{"formula": "m-zirconium(IV) oxide", "case": "sulfur at the oxygen position, charge +1, spin 1/2, on the O site with 3 Zr at a mean 2.09 Å, about C1 symmetry, nucleus: Zr with 6 O at 2.07 to 2.20 Å and 1 S at 2.47 Å, 2.47 Å from the atom with the most spin", "xc": "HSE06", "remark": "this charge is never the stable one; the isotropic part is numerically unsure by about 3 MHz; the isotropic part lacks core polarization", "isotropic hyperfine parameter a for zirconium-91 [MHz]": 9.55}